## H10P4Si5 in P1
r2SCAN meta-GGA results
calculated Eg: 3.62 eV

## InRhI6 in R-3
HSE06 hybrid DFT results
calculated Eg: 1.04 eV

## KO2Sc in I-42d
HSE06 hybrid DFT results
calculated Eg: 5.28 eV

## SnTe in R3m
HSE06 hybrid DFT results
calculated Eg: 0.29 eV
observed: SnTe (Fm-3m): band gap = 0.18 eV

## Ag2BaGaS4 in I-42m
r²SCAN+rVV10 results
calculated Eg: 0.00 eV

## KNaCl2 in R-3m
DD-r²SCANH results
calculated Eg: 8.87 eV

## BrCl4Rb2Sb in C2
HSE06 hybrid DFT results
calculated Eg: 2.10 eV

## Rb3Li2I5 in Imm2
HSE06 hybrid DFT results
calculated Eg: 4.64 eV

## As2Li4Sr in R-3m
DD-r²SCANH with spin-orbit coupling results
calculated Eg: 1.80 eV

## AlLuO3 in C2/m
HSE06 hybrid DFT results
calculated Eg: 5.65 eV

## LaThPN4 in P21/m
HSE06 hybrid DFT results
calculated Eg: 3.26 eV

## GeNa2O6Te in R3
HSE06 hybrid DFT results
calculated Eg: 4.94 eV

## Nb3Mn8Al in P3m1
r2SCAN meta-GGA results
calculated Eg: 0.00 eV

## IrLi3Te6 in R-3m
HSE06 hybrid DFT results
calculated Eg: 0.00 eV

## CuTe5YZn3 in P3m1
r2SCAN meta-GGA results
calculated Eg: 0.78 eV

## Rb3Ca2Br6F in I4/mmm
r²SCAN+rVV10 results
calculated Eg: 4.82 eV

## AuS2Tl in Pnnm
r2SCAN meta-GGA results
calculated Eg: 0.05 eV

## Al2HTi6 in P-3m1
r2SCAN meta-GGA results
calculated Eg: 0.00 eV

## AsLa2RbS2 in P-3m1
HSE06 hybrid DFT results
calculated Eg: 1.59 eV

## AuLi3S2 in Ibam
HSE06 hybrid DFT results
calculated Eg: 2.74 eV

## As2Ba in Pc
DFT (PBE) results
calculated Eg: 0.39 eV

## Bi4Cu3Ho3 in I-43d
DFT (PBE) results
remark: 4f levels left out
calculated Eg: 0.40 eV

## CsLuF4 in P63/mmc
HSE06 hybrid DFT results
calculated Eg: 8.56 eV

## As3Rb2 in Fmmm
DD-r²SCANH with spin-orbit coupling results
calculated Eg: 1.41 eV